Formula  Space group  System  Theory  Calculated direct gap E<sub>g</sub>,dir [eV]
Pb3Sn2S4Se  R3m  -1.6% biaxial strain in the (0001) plane  LAK  0.414